Simulation summary

Within DFT-r2SCAN, the (11-2) surface of triclinic Be8Se8O33 in P1, triclinic is found to have a surface energy σ of 0.5 J/m^2. proustite silver thioarsenite was studied in DFT-r2SCAN, where its ρ equals 5.41 g/cm^3, its energy above the lowest-energy combination of other phases equals -6 meV per atom and its cohesive energy per atom equals 3.07 eV atom⁻¹. Experiment gives it a density of 5.57 g/cm³ (proustite). monoclinic Al6AsP5 in C2, monoclinic was studied in r2SCAN+rVV10, where its ρ equals 2.60 g/cm^3, its energy above the lowest-energy combination of other phases equals 2 meV per atom and its cohesive energy per atom equals 4.31 eV atom⁻¹. hexagonal Sc3Ca2Ge3 in P63/mcm, hexagonal was studied in DFT-r2SCAN (remark: the magnetic order is undecided), where its net spin moment equals 0.1 μ_B/atom. Within DFT-r2SCAN, the (10-11) surface of hexagonal Ni6Ge2B in P-62m, hexagonal (spin polarisation off) is found to have an electron work function of 4.7 eV. tetragonal Al7Hf2NaSi in P4/nmm, tetragonal was studied in DFT-r2SCAN, where its mean atomic volume equals 18 Å^3/atom. Within DFT-r2SCAN, the (114) surface of tetragonal LiSi2BO6 in I-42d, tetragonal is found to have a surface energy σ of 1.3 J/m^2. MgVO2 in P2/c was studied in DFT-r2SCAN, where its maximum local moment m_max equals 2.06 μ_B, its magnetisation μ0M equals 0.00 T and its energy by which FM order is favored over the best competing order equals -404 meV per magnetic atom. monoclinic ordered W0.5Mo0.5O3 in P21, monoclinic was studied in DFT-HSE06, where its theoretical band gap equals 3.1 eV. tetragonal AlCsTe2 in I4/mcm, tetragonal was studied in HSE06+D3, where its theoretical band gap equals 2.6 eV. rhombohedral Al2Hg2C in R-3m, rhombohedral was studied in DFT-r2SCAN, where its mean atomic volume equals 16 Å^3/atom. Within DFT-r2SCAN, BaCu3Al2 in Cmcm is found to have a formation energy per atom of -0.3 eV atom⁻¹. hexagonal Re10VTiN6 in P-6m2, hexagonal was studied in DFT-r2SCAN, where its bulk modulus B equals 395 GPa. Within r2SCAN+rVV10, antiperovskite Ca3SnO in Pm-3m is found to have a ρ of 3.83 g/cm^3, an energy above the lowest-energy combination of other phases of -68 meV per atom and a cohesive energy per atom of 4.44 eV atom⁻¹. orthorhombic TaTi4C2N3 in Immm, orthorhombic was studied in DFT-r2SCAN, where its ρ equals 7.31 g/cm^3, its energy above the lowest-energy combination of other phases equals 29 meV per atom, its cohesive energy per atom equals 7.12 eV atom⁻¹ and its DOS at the Fermi level equals 0.38 per eV per atom. Within r2SCAN+rVV10, orthorhombic GaKSiSe4 in I222, orthorhombic is found to have a weighted surface energy of the Wulff shape of 0.28 J/m^2, an area fraction of the dominant facet family in the Wulff shape of 34 %, a Wulff shape flatness of 1.09, an elongation of the crystal's equilibrium form of 2.78, a sphericity Ψ of the equilibrium particle shape of 0.78 and a ΔEf (5 nm particle) of -0.817 eV atom⁻¹. Within DFT-r2SCAN, the (310) surface of orthorhombic AlSi2C2N in Cmc21, orthorhombic is found to have a surface energy σ of 2.4 J/m^2. Within an optimally tuned hybrid (PBE-based, with a spin-orbit correction), cubic silver bismuth sulfide (AgBiS2) in Fd-3m, cubic is found to have a theoretical Eg^dir − Eg (optimally tuned hybrid) of 0.67 eV. Within DFT-r2SCAN, hexagonal AlPd4Ca in P6/mmm, hexagonal is found to have a ρ of 7.76 g/cm^3, an energy above the lowest-energy combination of other phases of 26 meV per atom, a cohesive energy per atom of 4.43 eV atom⁻¹ and a DOS at the Fermi level of 0.37 per eV per atom. Within r2SCAN+rVV10, the (111) surface of Mg2RhCuSb2 in I-42d is found to have a surface energy σ of 1.2 J/m^2. Within r2SCAN+rVV10, tetragonal MgAs4 in P41212, tetragonal is found to have a net spin moment of 0.0 μ_B/atom. Pr2Ti3O9 in Imma was studied in DFT-r2SCAN, where its formation energy per atom equals -3.5 eV atom⁻¹. orthorhombic Zn9CuS9I in Pmc21, orthorhombic was studied in r2SCAN+rVV10, where its weighted surface energy of the Wulff shape equals 0.33 J/m^2, its area fraction of the dominant facet family in the Wulff shape equals 67 %, its Wulff shape flatness equals 3.6 and its ΔEf (5 nm particle) equals -0.793 eV atom⁻¹. Within DFT-r2SCAN, trigonal ZrNiTe2 in P3m1, trigonal is found to have a formation energy per atom of -0.7 eV atom⁻¹.